First-principles data

Compound & Symmetry & Case & Theory & Strain perpendicular to the (11$\bar{2}$0) plane [%] \\
\hline
TaNbCN & P-6 & +1.5% biaxial strain in the (11-20) plane & DFT-PBE & -1.172 \\
Ge$_{5}$SiN$_{8}$ & R$\bar{3}$m, rhombohedral & (11$\bar{2}$0) in-plane biaxial strain of +0.75% & DFT-PBE & -0.286 \\